First-principles data

ωB97X-D3(BJ) run on gas-phase ligand exchange Ti(N(CH3)2)3Cp + SiH2Cl2 → Ti(N(CH3)2)2CpCl + SiH2ClN(CH3)2 finished: Ti–N interatomic distance for the bond that reacts in the first reactant = 1.91 Å, Mayer bond index for the Ti-N bond that reacts in the first reactant = 1.00, q(Ti) (Hirshfeld, reactant 1) = 0.44 e, reacting Si-Cl bond distance in reactant 2 = 2.04 Å, Si-Cl Mayer BO (reacting bond, reactant 2) = 1.18, Hirshfeld charge on Si in the second reactant = 0.35 e
ωB97X-D3(BJ) run on gas-phase protolysis Ti(N(CH3)2)2Cl2 + N2H4 → Ti(N(CH3)2)2(NH2NH)Cl + HCl finished: r(Ti–N) for the bond formed in the first product = 1.88 Å, Mayer bond order of the first product's new titanium–nitrogen bond = 1.21, Hirshfeld partial charge on the Ti atom of the first product = 0.45 e, newly formed H–Cl bond distance in product 2 = 1.28 Å, MBO(H–Cl) for the new bond in the second product = 0.99